| Compound | Space group | System | Functional | Result |
|---|---|---|---|---|
| Ag-Al compound Ag5Al7 | Pm, No. 6 | Au_Ag (site 4 of 5), 1 out of 10 | PBEsol | density of electronic states g(E) within roughly 0.4 eV on either side of the Fermi level 0.315 states/eV per atom |
| MoOI2Cl2 | P1 | - | r2SCAN+rVV10 | density of electronic states g(E) within roughly 0.4 eV on either side of the Fermi level 0.302 states/eV per atom |
| SnZr2MoS8 | C2/m | neutral Sn-on-Zr antisite, 24-atom cell | r2SCAN | density of electronic states g(E) within roughly 0.4 eV on either side of the Fermi level 0.348 states/eV per atom |
| GeLaNNi | P4/nmm, No. 129 | Ni_Ge^0, 32-atom supercell | r2SCAN | density of electronic states g(E) within roughly 0.4 eV on either side of the Fermi level 0.467 states/eV per atom |
| A15 Mo3Al | Pm-3n | - | r2SCAN | density of electronic states g(E) within roughly 0.4 eV on either side of the Fermi level 0.414 states/eV per atom |
| Hf3Si2 | P4/mbm | Sb substituting for Si, 1 in 12 | r2SCAN-L | density of electronic states g(E) within roughly 0.4 eV on either side of the Fermi level 0.624 states/eV per atom |
| ZrTaS2Te2 | P3m1 | V substituting for Ta, 1 in 4 | BEEF-vdW | density of electronic states g(E) within roughly 0.4 eV on either side of the Fermi level 0.418 states/eV per atom; spin polarization around the Fermi energy 12.62 %; M_tot per cell 2.933 μB; highest spin moment of any atom 2.050 μB |
| Ti2TaB6 (titanium tantalum boride) | P-31m, No. 162 | - | PBEsol | density of electronic states g(E) within roughly 0.4 eV on either side of the Fermi level 0.215 states/eV per atom |